| Compound | Space group | System | Theory | Remark | Substitution energy [eV] |
|---|---|---|---|---|---|
| tetragonal zirconium oxysulfide | #129 | substitutional lutetium impurity at the zirconium site, 1 in 8 | DFT (LDA) | doubtful: it includes the strain energy of another functional's geometry | 0.66 |
| NiAs-type PtSn | P63/mmc | Ni substituting for Pt, 1 in 16 | DFT-PBEsol | - | 0.59 |